Calculations on the ligand transfer O* + NbCl5 → O-NbCl4* + Cl*, which hands Cl to a top In atom (originally bonded to 5 O) on bare (111) facet of bixbyite-structured In2O3 (lateral cell area of 1.78 nm²) with RPBE//r2SCAN+rVV10 (remark: not checked against measurements; a higher saddle may lie on the way) yield an Ea from the adsorbed state of 1.30 eV and a transition-state energy relative to the separated reactants of 0.40 eV.
Calculations on a Cu interstitial defect paired with a N-for-O substitution in α-aluminium oxide [R-3c] (energetically preferred configuration in each charge state) with DFT-r2SCAN (remark: the supercell may bias an open shell's anisotropy; not checked against measurements) yield a lowest principal value of the force dipole tensor at defect charge q = +1, Fermi level at the top of the valence band (positive when it dilates the crystal) of 9.5 eV, an intermediate principal double-force moment of the defect (elastic dipole, positive = expansive), charge +1, Fermi level at the top of the valence band of 14.1 eV and a P_max(q = +1, EF = E_VBM), largest eigenvalue of the elastic dipole tensor (positive = expansion) of 33.0 eV.
Calculations on a Mo interstitial defect in alpha-gallium(III) nitride (spin magnetic moments of 3 and 2 μB in charge states +3 and +2, respectively) with DD-r2SCAN + one-dimensional multiphonon theory with HSE06 coupling (remark: the repulsion is overstated; such values missed their lab check badly, and real capture can be far faster) yield a direct nonradiative multiphonon hole capture cross section at T = 300 K, initial charge state +2 of 4.7e-24 cm².
Calculations on the gas-phase reaction Y(OiPr)3 + NH3 → Y(NH2)(OiPr)2 + iPrOH with r2SCAN-D4//PBE0-D3(BJ) (remark: not checked against measurements; the saddle lies below the separated products; the reactants first form a complex; the barrier from the reactants' complex may be much higher) yield a HTS − ΣH(separated reactants) at 298 K, one step of -36.0 kJ/mol.
With HSE06 (partly with r2SCAN force constants) + T-matrix and Boltzmann transport, we obtain for Cu on Ga's site in zinc-blende GaP [F-43m] (charge -2, no free-carrier scattering, 1e20 defects/cm³) (remark: the same calculation in r2SCAN missed its lab check on dopants that give free carriers; the defect's scattering is probably a little low; the change in the bonds probably reaches beyond the atoms calculated) a lattice thermal conductivity suppression (1 − κL/κL,0) at 300 K of 28 % and an added lattice thermal resistivity Δ(1/κL) at 300 K of 3.3 m K/kW.
Calculations on the gas-phase dissociative electron attachment e⁻ + HfF4(NCMe) → HfF4⁻ + MeCN (NCMe: acetonitrile) with r2SCAN-D4//ωB97X-D3(BJ) (remark: not checked against measurements) yield a 0 K thermochemical limit for the reaction of 0.38 eV.
With transition-state theory on r2SCAN+rVV10, we obtain for the reaction Hf(NEtMe)4 → Hf(NEtMe)3* + NEtMe* (Hf(NEtMe)4 = tetrakis(ethylmethylamido)hafnium) at a full inhibitor layer of pyridine (bound by pyridine → C5H4N* + ½ H2; 4.7 per nm²) on pristine W(110) (1.48 nm² surface unit cell, gas-phase pressure of 10 Pa) (remark: not checked against measurements; from a constrained structure, not a true saddle; the final products' energy is unknown; the inhibitors move aside, over an unknown barrier; with estimated vibrations) a log10 of the net rate per site in s⁻¹ at 150 °C, ignoring competing reactions of -60.8, a log10 of the net rate per site in s⁻¹ at 250 °C, ignoring competing reactions of -50.5 and a log10 of the net rate per site in s⁻¹ at 350 °C, ignoring competing reactions of -43.5.
With r2SCAN + T-matrix and Boltzmann transport, we obtain for an O interstitial defect in cubic diamond (carbon) (defect charge q = 0, n_def = 1 × 10^20 cm^-3, T = 300 K, RTA solution) (remark: this method missed its lab check; rough, as an atom is too loosely held to be harmonic) a frequency below which phonons carry 50% of the heat of 8.2 THz and a Λph at 50% cumulative κph of 840 nm.
With optB88-vdW//r2SCAN+rVV10, we obtain for the reaction RuO4 → RuO4* (between the inhibitors) at a full inhibitor layer of hexafluoroacetylacetone (enol) (bound by Hhfac → C5HO2F6* + ½ H2; 2.5 per nm²) on pristine Ru(0001) (lateral cell area: 1.57 nm²) (remark: not checked against measurements; the top may be a constrained point on the way into the layer) a transition-state energy relative to the separated reactants of 0.15 eV and an activation barrier relative to the adsorbed state of 0.54 eV.
With r2SCAN + transition-state theory with r2SCAN vibrations, we obtain for a single vacancy in cubic iridium [Fm-3m] (remark: this method missed its lab check on diffusion in compounds, but not in pure metals) a log10(D_defect / cm² s⁻¹) at 300 °C of -23.7.
Calculations on splitting of RhCl(CO)2* into co-products RhCl(CO)* and CO* on the (211) face of rhodium with harmonic transition-state theory on r2SCAN+rVV10//rev-vdW-DF2 (remark: the same calculation in rev-vdW-DF2 missed its lab check on barriers; it probably has a faster way to split; the slab's lower magnetic state isn't used) yield a log10 of the forward rate coefficient in s⁻¹ at 200 °C of 12.1, a log10 of the forward rate coefficient in s⁻¹ at 300 °C of 12.2, a log10 of the forward rate coefficient in s⁻¹ at 400 °C of 12.3, a 300 °C reverse rate constant per site at unit coverages, log10(k/s⁻¹) of 7.9 and a log10 of the reaction probability per incident gas molecule at 300 °C of 0.0.
With r2SCAN+rVV10 on rescaled rev-vdW-DF2 geometries, we obtain for the B_Mo defect 1.1 Å beneath the Si-terminated surface of tetragonal MoSi2(112) (B displaced from the lattice site after relaxation) (remark: the same calculation in rev-vdW-DF2 missed its lab check on pure metals; metastable, as a structure with a displaced host atom lies lower) a substitutional incorporation energy (B source: gaseous BH3 minus 3/2 H2, Mo sink: crystalline Mo) of 3.33 eV.
Calculations on a Zn atom (bonded to 4 O at 1.90 to 2.01 Å) (the higher in coupling of 2 such) in amorphous InGaZnO4 (cooled at 270 K/ps) (defect-free, quenched sample 5) with DFT-r2SCAN (remark: such values missed their lab check; a learned potential made the glass) yield a ⁶⁷Zn quadrupole coupling constant (C_Q) of 19.5 MHz and an electric field gradient asymmetry parameter of 0.36.
With r2SCAN with semicore states, we obtain for an O atom (bonded to 2 In and 1 Ga at 1.87 to 2.05 Å) in a-InGaO (In:Ga = 1:2) (undefected host, quenched structure no. 1) (remark: such values missed their lab check; a learned potential made the glass) an electric quadrupole coupling constant C_Q of the O-17 nucleus of 5.24 MHz.
Calculations on C interstitial at the coincidence-site-lattice interface between IrAl(110) and Ta-terminated TaN(0001) with the WC structure (area per solute 1.14 nm², supercell with 9:16 surface cells, rotation angle 5.9°, in-plane strains in TaN of -0.4% and -4.2%) with DFT-PBEsol (remark: the same calculation in r2SCAN missed its lab check; an idealized interface, with no sites tried inside the TaN; the conductor would break within itself first) yield a solute-induced change in the work of separation per solute atom in the Rice-Wang model, solute on the IrAl side after fracture (negative = embrittling) of 0.80 eV.
With rev-vdW-DF2, we obtain for substitutional C at the Si site 2.1 Å below the Sc-terminated ScSi(010) surface (axes c < a < b) (remark: this method missed its lab check on pure metals) a formation energy of substitutional C at the Si site with respect to CH4(g) − 2 H2(g) and Si(s) of 3.20 eV.